beta-Ga2O3 (010) (clean surface), F atom (bonded to 2 Ga of the surface) of reacted SiF4 (split into F3Si (on Ga and O) and F (on Ga)), adsorption density 0.73 nm⁻² by r²SCAN ΔSCF on r²SCAN+rVV10 geometries (remark: not checked against measurements; the surface is metastable, as it has a lower form; other products may be lower) -> ΔBE(F 1s) vs. F bonded to Si in SiF4(g) -3.13 eV, initial-state contribution to the F 1s core-level shift relative to F bonded to Si in gas-phase SiF4 -0.48 eV, F 1s BE shift due to final-state effects, referenced to F bound to Si in SiF4 vapor -2.65 eV